First-principles data

crystal & space group & case & measured & functional & remark & result \\
\hline
hexagonal lanthanum(III) oxide & P3̄m1, trigonal & Al-N pair (Al_La–N_O), lowest-energy configuration for each charge state & - & DD-r2SCAN & its two charges lie on unlike sites or axes; not checked against measurements & trap level E_t − E_v (+2/+4) 2.22 eV; shift per unit pressure of the (+4/+2) defect level measured from the valence band edge, E_T − E_V -30 meV/GPa; rate of change with pressure of E_C − E_T for the (+4/+2) level 33 meV/GPa \\
PZT 50/50 & R3m, rhombohedral & substitutional Ir impurity at the Pb site, Wyckoff 3a site, 9-fold coordinated by O, mean neighbour distance 2.77 Å & - & HSE06 & a lower state may be missing; spin-orbit coupling matters here, and is left out; less sure for a partly filled d or f shell; the host's gap is unsure & trap level E_t − E_v (+2/+4) 0.59 eV; trap depth E_c − E_t (+2/+4) 3.33 eV; trap level E_t − E_v (-1/0) 1.87 eV; trap depth E_c − E_t (-1/0) 2.05 eV \\
luzonite Ga₃AlAs₄ & P4̄3m, cubic & interstitial Mo, ordered alloy & - & G₀W₀@r2SCAN + r2SCAN relaxation energies & a lower state may be missing; less sure for a partly filled d or f shell; not converged with the cell's size; not checked against measurements & trap level E_t − E_v (0/+1) 0.87 eV \\
corundum (aluminium oxide) & - & substitutional Li impurity at the Al site, spin state with total moment 1 μB for defect charge +1 and 0 μB for defect charge 0 & - & HISS & this method missed its lab check & trap level E_t − E_v (0/+1) 1.29 eV; trap depth E_c − E_t (0/+1) 8.15 eV \\
tetragonal hafnium dioxide & - & substitutional Ni impurity at the Hf site & - & HSE06 & less sure for a partly filled d or f shell; the host's gap may be too narrow; this method missed its lab check & trap level E_t − E_v (-4/-3) 5.61 eV; trap depth E_c − E_t (-4/-3) 0.73 eV \\
wurtzite AlN & P63mc & O on N's site, net spin 1 μB at charge 0 and 0 μB at charge -1 & - & HSE06 & one charge is never the lowest (negative U) & trap level E_t − E_v (-1/0) 4.95 eV; trap depth E_c − E_t (-1/0) 0.64 eV \\
an adatom of Cl on free-standing monolayer WS2 (2H) under 2% biaxial compression & - & - & - & dielectric-dependent range-separated hybrid r2SCAN & such values missed their lab check & trap level E_t − E_v (0/+1) 0.37 eV; trap depth E_c − E_t (0/+1) 2.75 eV; (+1/0) charge transition level relative to the vacuum level -5.99 eV; trap level E_t − E_v (-1/0) 1.55 eV; trap depth E_c − E_t (-1/0) 1.57 eV; (0/-1) charge transition level relative to the vacuum level -4.81 eV \\
InAl₃As₄ & P4̄3m, cubic & substitutional Cd impurity at the In site, ordered alloy & - & DD-RSH-CAM & may be too deep; this method missed its lab check & trap level E_t − E_v (-1/0) 0.37 eV; trap depth E_c − E_t (-1/0) 1.89 eV \\
wurtzite BeO & P63mc & B on Be's site, net spin 1 μB at charge -2 and 0 μB at charge -3, in a metastable form at charge -3 & - & HISS & it has rearranged away from the named sites; one charge is never the lowest (negative U); this method missed its lab check & trap level E_t − E_v (-3/-2) 9.08 eV; trap depth E_c − E_t (-3/-2) 1.76 eV \\
dysprosium(III) oxide & Ia3̄, cubic & substitutional Pb impurity at the Dy site, Wyckoff 8a site, 6-fold coordinated by O, mean neighbour distance 2.28 Å & - & DD-RSH-CAM & spin-orbit coupling matters here, and is left out; the host's gap may be too wide; this method missed its lab check; 4f levels left out & trap level E_t − E_v (-1/+1) 3.79 eV; trap depth E_c − E_t (-1/+1) 2.94 eV \\
3C-silicon carbide & - & substitutional Be impurity at the Si site, spin state with total moment 1 μB for defect charge -1 and 0 μB for defect charge -2 & SiC (6H, P63mc): defect level above the valence band 0.6 eV (for Be, acceptor, second of two levels, p-type, Hall effect); SiC (phase not stated): defect level above the valence band 0.42 eV (for Be, Hall mobility, acceptor, one of two levels of double acceptor, simplified analysis, Hall measurements) & HSE06 & - & trap level E_t − E_v (-2/-1) 1.22 eV; trap depth E_c − E_t (-2/-1) 1.01 eV \\
ZrSiO4 & I41/amd & Al on Si's site next to interstitial H, in its lowest form at each charge & - & HSE06 & not checked against measurements & trap level E_t − E_v (0/+1) 0.27 eV; shift per unit pressure of the (+1/0) defect level measured from the valence band edge, E_T − E_V -3 meV/GPa; rate of change with pressure of E_C − E_T for the (+1/0) level 31 meV/GPa \\
cristobalite-like germanium diselenide & I4̄2d, tetragonal & substitutional Pd impurity at the Ge site & - & HSE06 & less sure for a partly filled d or f shell; the host's gap may be too narrow & trap level E_t − E_v (-1/0) 0.82 eV; trap depth E_c − E_t (-1/0) 1.63 eV; trap level E_t − E_v (-2/-1) 1.58 eV; trap depth E_c − E_t (-2/-1) 0.87 eV \\
B-niobia & C2/c, monoclinic & substitutional Ba impurity at the Nb site & - & r2SCAN with HSE06 band edges & the host's gap is unsure; the carriers probably lie mostly on the host's atoms & trap level E_t − E_v (-3/-1) 2.09 eV; trap depth E_c − E_t (-3/-1) 1.97 eV \\
substitutional Nb on the Pd site in a freestanding pentagonal PdSe₂ monolayer & - & - & - & dielectric-dependent range-separated hybrid r2SCAN & such values missed their lab check & trap level E_t − E_v (0/+1) 0.76 eV; trap depth E_c − E_t (0/+1) 2.04 eV; (+1/0) charge transition level relative to the vacuum level -5.54 eV \\
magnesia & Fm3̄m, cubic & substitutional Pt impurity at the Mg site, spin state with total moment 0 μB for defect charge +2 and 1 μB for defect charge +1 & - & r2SCAN & this method missed its lab check & trap level E_t − E_v (+1/+2) 1.97 eV; trap depth E_c − E_t (+1/+2) 3.72 eV \\